Calculated properties

formula, symmetry, system, theory, remark, result
monoclinic ZrO2, P21/c, "C_O–Cl_O complex, charge 0, spin 1/2, on the O site with 4 Zr at a mean 2.21 Å and the O site with 3 Zr at a mean 2.09 Å, about C1 symmetry, nucleus: Zr with 6 O at 2.09 to 2.23 Å, 1 C at 2.27 Å and 1 Cl at 3.24 Å, 2.27 Å from the atom with the most spin", hybrid DFT (HSE06), this charge is never the stable one, quadrupolar coupling constant of ⁹¹Zr 26.7 MHz; quadrupole asymmetry parameter 0.68; integrated spin magnetization in the atom's Voronoi volume 0.005 electrons; integrated s spin density inside the atomic PAW sphere -0.001 electrons; f-projected spin magnetization within the atom's PAW sphere 0.001 electrons
shorted ferroelectric capacitor with P4mm PbZr0.5Ti0.5O3(001) meeting the terminal Rh plane of RhAl(001) at both interfaces, -, "17 cation planes thick, ending in (Zr,Ti)O2, ordered alloy, CsCl-type RhAl strained to fit the film, abrupt single-domain model", r2SCAN+rVV10, "not checked against measurements; the electrode is strained by up to 5.2%; carriers spilled into the film in r2SCAN+rVV10, so barriers and fields reflect a pinned band edge, not the interface", Ez in the film (+z along the out-of-plane polarization) -4.4 MV/cm
bimolecular oxidative-addition reaction between IrCl3(g) and CH4(g) producing IrH(CH3)Cl3(g), -, -, PBE0-D3(BJ) on a saddle from the learned potential OrbMol-v2, not checked against measurements; DFT didn't confirm this saddle; strong spin-orbit coupling is left out, "transition-state energy without ZPE or thermal corrections vs. the free reactants (singlet route, step 1 of 2) 41.6 kJ/mol; transition-state energy without ZPE or thermal corrections vs. the free reactants (singlet route, step 2 of 2) 52.3 kJ/mol"
amorphous indium gallium zinc oxide with an atomic ratio of In:Ga:Zn = 2:1:2, -, "O atom (bonded to 1 In, 1 Ga and 1 Zn at 1.88 to 2.03 Å), sample 6, generated by quenching, no defect introduced", LAK on r2SCAN geometries, such values missed their lab check; a learned potential made the glass, ¹⁷O NMR quadrupolar coupling parameter C_Q 5.87 MHz